amorphous SiO₂ surface carrying 4.1 × 10¹⁴ OH/cm², band of the bend of OH bonded to Si (mixed with the antisymmetric Si-O stretch of OH bonded to Si; the 3rd highest in wavenumber of 3 such; one mode per cell) at the reacting site before the step O-H* + (O)2Hf(C5H5)(NMe2)* → (O)3Hf(C5H5)* + HNMe2 (earlier: HfCp(NMe2)3 binds at O-H and loses NMe2 as HNMe2, then the grafted group loses NMe2 as HNMe2 to another O-H), A_cell = 1.5 nm² | r²SCAN+rVV10 (remark: not checked against measurements; one small patch, and a learned potential made the glass) | IR intensity per cell from the dynamic dipole normal to the surface 5.0 km/mol